DFT results

lead zirconium titanium oxide Pb2ZrTiO6 [Pmm2], N at the O position (N_O) (next to 2 Zr), x_N = 16.7% | GGA-PBE | theoretical largest energy gap near the Fermi level 1.457 eV | theoretical ε(lowest unoccupied) − ε(highest occupied) 0.000 eV
chalcopyrite Ga2PAs, (110) face, 9.8 Å thick film | HSE06@PBE | EA 4.1 eV